Simulation summary

SrRh2GeP [I4mm, #107] / PET-OMAD-S (machine-learned potential) / B0: 73 GPa
Li2ScBiTe4 [P2/m, #10] / PBEsol / B0: 36 GPa